compound & space group & method & lowest q = 0 optical phonon frequency ν_opt (minus sign if imaginary) [cm-1] \\
\hline
In2Cu4TiMg & P4/mmm, no. 123 & PET-OMat-S (machine-learned potential) & 35.70 \\